First-principles data

Task: estimate the DFT (PBEsol) result for neutral F<sub>i</sub> in tetragonal K<sub>3</sub>ZnF<sub>6</sub> [I4/m, No. 87] (30-atom simulation cell).
Answer: DOS within ~0.4 eV of E<sub>F</sub> 0.567 states/eV per atom

Q: What does DFT (PBEsol) give for Na substituting for Zr in HfZrAsP [P63mc] (1 in 8)?
A: The DOS within ~0.4 eV of E<sub>F</sub> is 0.332 states/eV per atom.

Q: What does SOGGA give for monoclinic Sc<sub>4</sub>Pd<sub>2</sub>AgIn [C2/m, No. 12]?
A: The DOS within ~0.4 eV of E<sub>F</sub> is 0.800 states/eV per atom.

Task: estimate the MS1 result for Al substituting for Ti in C15 TiCo2 [Fd-3m] (1 in 8).
Answer: DOS within ~0.4 eV of E<sub>F</sub> 1.291 states/eV per atom

Task: estimate the DFT-LDA result for neutral V<sub>Fe</sub> in tetragonal LaFeSi<sub>3</sub> [I4mm, No. 107] (25-atom simulation cell).
Answer: DOS within ~0.4 eV of E<sub>F</sub> 0.446 states/eV per atom

Task: estimate the HSE06 hybrid DFT result for Pb<sub>Nb</sub> (12-fold site) in tetragonal Nb<sub>3</sub>B<sub>2</sub> [P4/mbm, No. 127] (4.17% Pb substitution).
Answer: DOS within ~0.4 eV of E<sub>F</sub> 0.236 states/eV per atom

Task: estimate the r2SCAN+SOC result for neutral V<sub>Rh</sub> in tetragonal LaRh<sub>4</sub>Ge<sub>2</sub> [P4<sub>2</sub>/mnm, No. 136] (28-atom simulation cell).
Answer: DOS within ~0.4 eV of E<sub>F</sub> 0.680 states/eV per atom

Task: estimate the DFT (PBEsol) result for tetragonal MgPd<sub>2</sub>Cu [P4/mmm, No. 123].
Answer: DOS within ~0.4 eV of E<sub>F</sub> 0.265 states/eV per atom